Calculated properties

When BaAlGaSiSe6 (space group P1) is calculated with SOGGA11 (remark: doubtful: it includes the strain energy of another functional's geometry), the mixing enthalpy with respect to P1 BaGa2SiSe6 and P1 BaAl2SiSe6 is 0.341 meV atom⁻¹.